According to r²SCAN, Pd substituting for Zn in kesterite Cu2ZnGeS4 [I-4] (1 in 5) has a M_tot per cell of 1.999 μB and a largest local magnetic moment (spin contribution) of 0.629 μB.
At the r²SCAN level, a neutral vacancy on the Na sublattice (V_Na) (site 5 of 5) in triclinic Na4NiTeO6 [P-1, #2] (48-atom cell) shows a M_tot per cell of 7 μB and a largest local magnetic moment (spin contribution) of 1.666 μB.